Y$_5$Co$_2$Te$_2$ [Cmcm] by r²SCAN+rVV10 -> avg. Bader charge (Y) 1.32 e, avg. Bader charge (Co) -1.69 e, avg. Bader charge (Te) -1.61 e
C20H14CdN16S2 [P-1] by r²SCAN+rVV10 -> avg. Bader charge (Cd) 1.37 e, avg. Bader charge (C) 0.67 e, avg. Bader charge (N) -1.08 e, avg. Bader charge (H) 0.16 e, avg. Bader charge (S) 0.14 e
NaIrTl$_2$H$_6$ [P$\bar{3}$m1] by r²SCAN -> avg. Bader charge (Na) 0.85 e, avg. Bader charge (Ir) 0.07 e, avg. Bader charge (Tl) 0.54 e, avg. Bader charge (H) -0.33 e
SnS$_2$ [Ibam] by r²SCAN+rVV10 -> avg. Bader charge (Sn) 1.61 e, avg. Bader charge (S) -0.80 e
Sr2Ca [I4/mmm] by r²SCAN -> avg. Bader charge (Sr) 0.43 e, avg. Bader charge (Ca) -0.85 e
Ag4AuZn4 [I4/mmm] by r²SCAN -> avg. Bader charge (Ag) -0.10 e, avg. Bader charge (Au) -0.53 e, avg. Bader charge (Zn) 0.23 e
Sc$_4$NiAu$_3$ [P4/mmm] by r²SCAN -> avg. Bader charge (Sc) 1.61 e, avg. Bader charge (Ni) -1.54 e, avg. Bader charge (Au) -1.63 e
Ti2MoNi [P4/mmm] by r²SCAN -> avg. Bader charge (Ti) 1.19 e, avg. Bader charge (Mo) -1.13 e, avg. Bader charge (Ni) -1.26 e
Gd$_3$Si$_2$O$_6$Cl$_5$ [C2/m] by r²SCAN -> avg. Bader charge (Gd) 2.21 e, avg. Bader charge (Si) 3.34 e, avg. Bader charge (O) -1.60 e, avg. Bader charge (Cl) -0.74 e
Gd4Al4O11 [Pm] by r²SCAN -> avg. Bader charge (Gd) 2.06 e, avg. Bader charge (Al) 2.33 e, avg. Bader charge (O) -1.60 e
Hf$_2$AlSn [P2$_1$/m] by r²SCAN -> avg. Bader charge (Hf) 1.15 e, avg. Bader charge (Al) -0.45 e, avg. Bader charge (Sn) -1.85 e
TiPt$_3$Al [C2/c] by r²SCAN -> avg. Bader charge (Ti) 1.62 e, avg. Bader charge (Pt) -1.22 e, avg. Bader charge (Al) 2.03 e
NaLi$_2$LaBr$_6$ [R3] by r²SCAN+rVV10 -> avg. Bader charge (Na) 0.88 e, avg. Bader charge (Li) 0.91 e, avg. Bader charge (La) 2.03 e, avg. Bader charge (Br) -0.79 e
Sc$_5$Ni$_2$As [I4/mcm] by r²SCAN -> avg. Bader charge (Sc) 1.33 e, avg. Bader charge (Ni) -2.12 e, avg. Bader charge (As) -2.19 e
Ir$_2$InGa [P4/mmm] by r²SCAN -> avg. Bader charge (Ir) -0.88 e, avg. Bader charge (In) 0.86 e, avg. Bader charge (Ga) 0.89 e
Rb2S5 [P212121] by r²SCAN+rVV10 -> avg. Bader charge (Rb) 0.82 e, avg. Bader charge (S) -0.33 e